Computed values

With LDA+SOC, we obtain for trigonal HfZrSe₂Te₂ (space group No. 164) (+1% (0001) biaxial strain) a density of states within about 0.4 eV of the Fermi level of 0.302 states/eV per atom.
Calculations on triclinic HfZn₃AlGa₂ (space group No. 1) with HSE yield a density of states within about 0.4 eV of the Fermi level of 0.219 states/eV per atom.
With r²SCAN, we obtain for Pd5Bi (space group Cmme) a density of states within about 0.4 eV of the Fermi level of 0.698 states/eV per atom, a shear modulus (Hill average) of 35.69 GPa, a Young's modulus (Hill average) of 99.32 GPa, a Poisson's ratio (Hill average) of 0.392, a longitudinal speed of sound in a polycrystal of 3.998 km/s and a transverse speed of sound in a polycrystal of 1.688 km/s.
Calculations on monoclinic AgIn₈Bi₂ (space group No. 12) (-3.6% (100) biaxial strain, out-of-plane dimension fixed) with r²SCAN yield a density of states within about 0.4 eV of the Fermi level of 0.417 states/eV per atom.
Calculations on triclinic Tl₂YBiS₄ (space group No. 2) with TASK yield a density of states within about 0.4 eV of the Fermi level of 0.265 states/eV per atom.
Calculations on monoclinic Ba₃Sr₂CaPd₃Ag₃ (space group No. 5) (+2% (100) biaxial strain, out-of-plane dimension fixed) with r²SCAN yield a density of states within about 0.4 eV of the Fermi level of 0.487 states/eV per atom, an energy relative to the unstrained cell of 5.528 meV/atom and a mean in-plane stress, positive in tension of 1.355 GPa.
Calculations on orthorhombic UMo₂ (space group No. 63) with OFR2 yield a density of states within about 0.4 eV of the Fermi level of 1.882 states/eV per atom.
With r2SCAN+rVV10, we obtain for trigonal GeIn₄STe₆ (space group No. 164) (-3% (0001) biaxial strain) a density of states within about 0.4 eV of the Fermi level of 0.279 states/eV per atom, an energy relative to the unstrained cell of 15.62 meV/atom and a mean in-plane stress, positive in tension of -2.784 GPa.
With SCAN+rVV10, we obtain for trigonal Ta₂Mo₂S₇Te (space group No. 156) (uniaxially strained by +1% along [1-100]) a density of states within about 0.4 eV of the Fermi level of 0.353 states/eV per atom.
With mBEEF, we obtain for trigonal Pt₅Ni₂Si₂Ge₂ (space group No. 156) a density of states within about 0.4 eV of the Fermi level of 0.354 states/eV per atom.
Calculations on hexagonal HfZrCu₂Ga₂ (space group No. 187) with HSE yield a density of states within about 0.4 eV of the Fermi level of 0.512 states/eV per atom.
With r²SCAN, we obtain for trigonal NbPt₃S₃Se₅ (space group No. 156) (uniaxially strained by +1.5% along [0001]) a density of states within about 0.4 eV of the Fermi level of 0.292 states/eV per atom.